Simulation summary

## Si: the Si(001) surface with 3 O and 3 H added, structure c5b057
DFT-r2SCAN results
energy relative to the starting structure: -3.33 eV